At the PBEsol+DMFT level, the (001) surface plane of Al2MnGe (Cmcm, no. 63) (3.9 Å film) shows a calculated E_gap of 0.00 eV.

At the r2SCAN level, Ge substituting for In (site 1 of 2) in ScInO3 (R3) (1 in 8) shows a ΔE_sub of 2.49 eV.

At the PET-OMat-S (machine-learned potential) level, a substitutional selenium impurity at the sulfur site (site 7 of 10) in NbZr3HfS10 (P3m1, no. 156) (1 in 30) (remark: doubtful: it includes the strain energy of another functional's geometry) shows a ΔE_sub of 0.39 eV.

At the LDA level, a (001) film of Nb2Cu (about 9 Å thick, with Cr for the outermost Nb) shows a density of states within about 0.2 eV of the Fermi energy of 1.040 states/eV per atom, an electron spin polarization in an energy window around EF of -18.64 % and a largest atomic spin magnetic moment of 1.818 Bohr magnetons.

At the PBEsol level, a neutral native mercury interstitial in HgCd4S2Se3 (P1, no. 1) (30-atom cell, from the pure elements) shows a defect formation enthalpy ΔHf of 1.83 eV.

At the HSE06 level, the (110) surface plane of SnTa2O6 (C2/m, no. 12) (10.6 Å film) shows a conduction band minimum below the vacuum level of 4.01 eV.

According to r2SCAN, CrPdAu2 (P4/mmm) has a density of states within about 0.4 eV of the Fermi energy of 0.589 states/eV per atom, an electron spin polarization in an energy window around EF of 75.73 % and a largest atomic spin magnetic moment of 3.820 Bohr magnetons.

According to vdW-DF3-opt2, the (010) surface plane of InCdAgSe3 (Cm, no. 8) (4.3 Å film) has an ionization potential of 5.61 eV.

At the PBEsol level, a substitutional arsenic impurity at the sulfur site (site 1 of 2) in Pb5S2SeTe2 (C2, no. 5) (1 in 6) shows a ΔE_sub of 1.44 eV.

At the HSE06 level, the (100) surface of Pt2Au (I4/mmm) (8.4 Å film) (remark: doubtful: it includes the strain energy of another functional's geometry) shows a surface energy σ of 1.66 J/m2.

At the r2SCAN level, ScZrZn2 (P4/mmm) shows a cell length a of 3.278 Å and a c-axis lattice parameter of 6.836 Å.

At the PBEsol level, Cu5AgNi2 (Pmm2, no. 25) shows a formation energy from the elements of 0.07 eV per atom.